DFT results

formula, space group, case, functional, remark, result
orthorhombic Sb2Te3 (diantimony tritelluride), "Immm, #71", -, DFT (PBEsol), -, DOS within ~0.2 eV of EF 0.654 states/eV per atom
ScGeBiTe4, -, 2D slab, HSE03, doubtful, electron affinity χ 4.88 eV